DFT results

crystal & symmetry & system & method & remark & defect formation energy [eV] \\
\hline
WMo₃S₈ & Pmm2 & neutral missing molybdenum atom (site 1 of 3), 24-atom cell, chemical potentials of the pure elements & r²SCAN+D3(BJ)-ATM & doubtful & 7.1 \\
SiGe5N8 & Pm & neutral Si-on-Ge antisite (site 5 of 5), 28-atom cell, from the pure elements & PBE & - & -2.2 \\
CuInSn₂O₆ & R3 & neutral missing indium atom, 40-atom cell, chemical potentials of the pure elements & MACE-MPA-0 (machine-learned potential) & - & 2.8 \\
Hf₂SSeTe₂ & Cm & neutral missing sulfur atom (site 1 of 2), 24-atom cell, chemical potentials of the pure elements & r²SCAN+D3(BJ)-ATM & doubtful: it includes the strain energy of another functional's geometry & 4.9 \\